DFT results

Q: What does r2SCAN give for CuMgYZn (F4̄3m)?
A: The L* (CIELAB colour) is 66, the a* is 23, the b* coordinate in CIELAB colour space is -5 and the C* is 23.